Calculations on the band of the O-H stretch of OH bonded to Si (2 modes per cell) at the reacting site before the step O-H* + Hf(NEtMe)4 → O-Hf(NEtMe)3* + HNEtMe on amorphous SiO2 with 4.1 OH per nm² (1.5 nm² cell) with r2SCAN+rVV10 (remark: one small patch, and a learned potential made the glass) yield a d_avg of the bonds involved in the stretching mode of 0.959 Å and a Cartesian harmonic force constant k coupling the two atoms along their bond of 50.8 eV/Å². Calculations on the band of the Si-H stretch of SiH bonded to three Si (2 modes per cell) at the reacting site before the step SiH2Cl2(g) → SiHCl2* + H* (at two neighbouring top atoms (bare Si and bare Si)) on otherwise H-passivated (111) surface of Si (slab model with a cell area of 1.2 nm²) with rev-vdW-DF2 yield a d_avg of the bonds involved in the stretching mode of 1.508 Å. Calculations on the band of the N-H stretch of NH bonded to two Si (one mode per cell) at the reacting site before the step N-HfCl3* + NH3 → N-HfCl2(NH2)* + HCl (earlier: HfCl4 binds at N-H and loses Cl as HCl) on β-Si₃N₄(0001) covered with NH₂ (6.0 nm⁻²) and NH (6.0 nm⁻²) (slab model with a cell area of 1.5 nm²) with rev-vdW-DF2 yield a d_avg of the bonds involved in the stretching mode of 1.024 Å. With r2SCAN+rVV10, we obtain for the band of the antisymmetric C-H stretch of CH3 bonded to N (the highest in wavenumber of 3 such; one mode per cell) at the reacting site after the step O-H* + Hf(NEtMe)4 → O-Hf(NEtMe)3* + HNEtMe on Ge(100)-(2×1), with one OH and one H on each dimer, and every OH on the same side of the row (1.3 nm² cell) (remark: the product may have lower forms) a d_avg of the bonds involved in the stretching mode of 1.092 Å and a Cartesian harmonic force constant k coupling the two atoms along their bond of 29.9 eV/Å². Calculations on the band of the O-H stretch of OH bonded to Hf (one mode per cell) at the reacting site before the step O-H* + SiMe3Cl → O-SiMe3* + HCl on OH-covered monoclinic HfO₂(-111) (2.3 terminal OH nm⁻², 2.3 bridging OH nm⁻²) (slab model with a cell area of 1.3 nm²) with r2SCAN+rVV10 yield a d_avg of the bonds involved in the stretching mode of 0.961 Å and a Cartesian harmonic force constant k coupling the two atoms along their bond of 49.7 eV/Å².